Simulation summary

## CoPd5 (Cmmm)
PET-OMat-S (machine-learned potential) results
bulk modulus: 155 GPa

## Al4GePt (P4/mmm)
PBEsol results
bulk modulus: 104 GPa

## In2SbTi5 (I4/mmm)
PBEsol results
bulk modulus: 119 GPa

## ordered Cd0.2Hg0.8S0.4Se0.6 (Imm2)
Stillinger-Weber (force field) results
bulk modulus: 58 GPa

## Co2Fe2Mo (P-1)
PBEsol results
bulk modulus: 235 GPa

## WTaMoRu5 (Cm)
PET-OMat-S (machine-learned potential) results
bulk modulus: 263 GPa

## Y7Pt2Se2 (Imm2)
MACE-MPA-0 (machine-learned potential) results
bulk modulus: 69 GPa

## BaRu2O6 (Pbam)
PBEsol results
bulk modulus: 145 GPa

## CaPTeY (R3m)
PBEsol results
bulk modulus: 60 GPa

## Sb2OS2 (Cmc21)
WC results
remark: doubtful: it relaxed to a cell whose proportions differ from the given one's by over 8%
bulk modulus: 53 GPa

## rock salt PoSr
HSE06 results
bulk modulus: 31 GPa

## CdHg3S2Te2 (R3m)
PBEsol results
bulk modulus: 48 GPa